{"compound": "S2Se", "space_group": "C2, #5", "method": "r²SCAN", "magnetic moment [μB per atom]": 0.00}
{"compound": "KNaO4Ti2", "space_group": "R-3m, #166", "system": "u: 5.1, double counting: following, kelvin: 600", "method": "PBEsol+DMFT at 600 K with U = 5.1 eV, paramagnetic", "paramagnet's gap by DMFT [eV]": 0.0, "mass enhancement by DMFT": 2.0, "electronic heat capacity coefficient γ by DMFT, per formula unit [mJ/(mol K²)]": 26.2, "paramagnet's largest lasting local moment along one axis by DMFT [μB]": 0.5, "largest instantaneous local moment along one axis by DMFT [μB]": 1.34}
{"compound": "Ag2PdCl5", "space_group": "P-1", "method": "HSE", "calculated least direct gap [eV]": 1.03}
{"compound": "As4Pt3Y4", "space_group": "Imm2, #44", "method": "GGA-PBE", "magnetic moment [μB per atom]": 0.00}
{"compound": "Co5Cs8O14", "space_group": "P321, #150", "method": "r2SCAN+U", "volume [Å³ per atom]": 26.6}
{"compound": "Bi6O13", "space_group": "Imm2, #44", "method": "r2SCAN+D4", "volume [Å³ per atom]": 16.5}
{"compound": "MnO", "space_group": "R3m, #160", "expt.": "MnO (Fm-3m): band gap = 3.6 eV (298 K)", "method": "r2SCAN+U", "calculated band gap [eV]": 1.03}
{"compound": "Co2FeNi", "space_group": "Pm-3m, #221", "method": "r²SCAN", "volume [Å³ per atom]": 11.1}
{"compound": "AgNaTe", "space_group": "Pnma, #62", "method": "GGA-PBE", "calculated band gap [eV]": 0.36}
{"compound": "EuPb3", "space_group": "Pm-3m, #221", "expt.": "formation enthalpy = -41.94 kcal/mol (AuCu3 type, 298 K, DTA)", "method": "r²SCAN", "formation energy [eV per atom]": -0.49}
{"compound": "Na5O3Rb", "space_group": "P4/nmm, #129", "method": "r²SCAN", "formation energy [eV per atom]": -1.30}
{"compound": "MnGe4Te5", "space_group": "P3m1", "method": "r²SCAN", "magnetic moment [μB per atom]": 0.00}
{"compound": "Co3Fe6Ga3O16", "space_group": "Pm, #6", "method": "r2SCAN+U", "magnetic moment [μB per atom]": 1.14}
{"compound": "Nb2O6Sr", "space_group": "Amm2, #38", "expt.": "Nb2O6Sr (P21/c): density = 5.174 g/cm³ (from XRD lattice parameters)", "method": "r2SCAN+U", "density [g/cm³]": 4.93}
{"compound": "BClO3Si", "space_group": "P-3, #147", "method": "HSE", "calculated least direct gap [eV]": 7.66}
{"compound": "CuKMoS4", "space_group": "P4/nbm, #125", "method": "HSE", "calculated band gap [eV]": 1.49}
{"compound": "Fe2BO4", "space_group": "Fd-3m", "method": "r2SCAN+U", "largest atomic moment [μB]": 3.77, "magnetisation [T]": 1.74, "size of the spin polarisation at Fermi level [%]": 100, "lead of parallel spins over the best other order [meV per magnetic atom]": 22}
{"compound": "Ti2WN3", "space_group": "P-62m", "method": "r²SCAN", "density [g/cm³]": 9.09, "cohesive energy [eV/atom]": 6.59, "states at Fermi level [per eV per atom]": 0.51}
{"compound": "GeMgNa2S4", "space_group": "Pc, #7", "method": "r²SCAN", "volume [Å³ per atom]": 24.4}
{"compound": "Br4CuGa", "space_group": "P-42c, #112", "method": "r²SCAN", "volume [Å³ per atom]": 29.1}
{"compound": "CInMn3", "space_group": "Pm-3m, #221", "method": "r²SCAN", "volume [Å³ per atom]": 13.6}
{"compound": "La2NbO10RbTi2", "space_group": "P4mm, #99", "method": "r²SCAN", "volume [Å³ per atom]": 14.2}
{"compound": "La3BiFe4O12", "space_group": "Pm", "method": "r2SCAN+U", "formation energy [eV per atom]": -2.51}
{"compound": "Cu3Mn4O12Th", "space_group": "Im-3, #204", "system": "transition: Curie", "method": "r²SCAN", "energy of disordered spins above the order [meV per spin]": 304, "share of their size that disordered spins keep [%]": 93, "change of pressure as the spins disorder [GPa]": -1.5}